Simulation summary

Rh3Bi2As (space group Cmc21)
functional: r2SCAN meta-GGA
resistivity × MFP, worst axis: 32.4 ×10⁻¹⁶ Ω m²

La2RhAl7 (space group P-4m2, tetragonal)
functional: r2SCAN meta-GGA
resistivity × MFP, worst axis: 54.3 ×10⁻¹⁶ Ω m²